ordered GeS0.25Se0.75 (#4), P substitutional on S, 1 in 4 / r2SCAN+rVV10 / substitution energy: 1.6 eV